compound & space group & system & method & remark & result \\
\hline
IrRuCl6 & - & freestanding sheet, uniaxial ε = +1% along the shortest lattice translation & DFT (PBEsol) & - & average nearest-neighbour interatomic distance 2.335 Å; z_max − z_min of the atomic positions 2.606 Å; distance from iridium to the closest atom in its first coordination shell 2.333 Å; maximum first-shell bond length around iridium 2.335 Å; transverse in-plane strain ε_trans -0.446 % \\
monoclinic Sn2Ge2SSe3 & Pm, monoclinic & (001)-plane biaxial strain: -3%, cell clamped out of plane & r2SCAN+rVV10 & - & average nearest-neighbour interatomic distance 2.567 Å; distance from selenium to the closest atom in its first coordination shell 2.552 Å; maximum first-shell bond length around selenium 2.764 Å \\
orthorhombic In2PbP2 & Cmcm, orthorhombic & +1.6% uniaxial deformation along [100], cell otherwise fixed & DFT (PBEsol) & - & average nearest-neighbour interatomic distance 2.579 Å; distance from indium to the closest atom in its first coordination shell 2.640 Å; maximum first-shell bond length around indium 3.277 Å \\
cubic MnFePd6 & Fm-3m, cubic & in the MnFeNi6 lattice & DFT (PBEsol) & - & average nearest-neighbour interatomic distance 2.475 Å; Pd-site bond length averaged over the 12 nearest neighbours 2.475 Å \\
rhombohedral Na4TiSiF12 & R-3m, rhombohedral & in the Na4MnSiF12 lattice & DFT (PBEsol) & - & average nearest-neighbour interatomic distance 1.972 Å; Ti-site bond length averaged over the 6 nearest neighbours 1.861 Å \\
WMoS4 & - & sheet, +1% biaxial strain in its plane & DFT (PBE) & - & average nearest-neighbour interatomic distance 2.420 Å; z_max − z_min of the atomic positions 3.112 Å; distance from tungsten to the closest atom in its first coordination shell 2.417 Å; maximum first-shell bond length around tungsten 2.425 Å \\
monoclinic Ag9InSn2 & P2, monoclinic & - & DFT (PBEsol) & doubtful & average nearest-neighbour interatomic distance 2.881 Å \\
monoclinic CdMn2ZnTe4 & Cm, monoclinic & (001)-plane biaxial strain: +2%, cell clamped out of plane & DFT (PBEsol) & - & average nearest-neighbour interatomic distance 2.716 Å; distance from cadmium to the closest atom in its first coordination shell 2.838 Å; maximum first-shell bond length around cadmium 2.848 Å \\